First-principles data

* (101)-oriented α-cristobalite SiO2 with a single-silanol surface concentration of 4.9 × 10¹⁴ cm⁻², C atom (in C8H11O2Si; bonded to H and 2 C; one of 5 alike) of the adsorbed product of the step O-H* + SiPh(OMe)3 → O-SiPh(OMe)2* + MeOH, coverage 0.61 per nm²: HSE06 ΔSCF on r2SCAN+rVV10 geometries (remark: not checked against measurements; the product may have lower forms) core-level C 1s binding-energy shift (relative to C bonded to H and 2 C in gaseous SiPh(OMe)3, 1.39 and 1.40 Å from its heavy neighbours) 0.33 eV